compound & case & theory & remark & activation energy from the adsorbed reactant [eV] \\
\hline
elementary step Ir(hfac)(CO)2* → Ir(CF3C(O)CC(CF3)O)(CO)2* + H* on Al-precovered Ir(111) (11.2 Al/nm²) & 1.61 nm² cell, hfac: hexafluoroacetylacetonate & r²SCAN+rVV10//rev-vdW-DF2 & the same calculation in rev-vdW-DF2 missed its lab check on clean surfaces' barriers; the surface itself rearranges; it may split as it lands; the layer rearranges into a higher form than its reference, and a lower one may exist; the search may have missed a lower arrangement of the layer; only an estimate, as no saddle converged; further bonds break past the saddle & 2.55 \\